DFT results

| formula | symmetry | system | method | remark | average carrier speed at the Fermi level [×10⁵ m/s] |
|---|---|---|---|---|---|
| Ta2NiSe7 | C2/m | r2SCAN structure, axes b < a < c | r2SCAN + SOC | without dispersion, so weakly bound layers or chains may lie too far apart; its Fermi surface is small, so slight doping could change this greatly | 2.36 |